{"formula": "monoclinic zirconia", "sg": "P2₁/c, monoclinic", "case": "H in an interstitial position complexed with Ca substituting for Zr (Hᵢ–Ca_Zr), charge 0, spin 1/2, about C1 symmetry, nucleus: Zr with 7 O at 2.05 to 2.32 Å, 2.14 Å from the atom with the most spin", "xc": "DD-PBE0 on HSE06 geometries", "remark": "this charge is never the stable one", "quadrupole coupling eQVzz/h of ⁹¹Zr [MHz]": 24.5, "net spin on the atom (in its Voronoi cell) [electrons]": -0.007}